compound; symmetry; system; functional; result
lead zinc sulfide Pb2Zn3S5; R3m; P = 3 GPa; LDA; conduction-band effective mass 0.80 m₀
FeCo8; I4/mmm; -; rMS-RPBEl; "electronic DOS in a window of about ±0.2 eV centered on the Fermi energy 0.685 states/eV per atom; spin polarization near EF -60.64 %; maximum local spin moment 2.682 μB"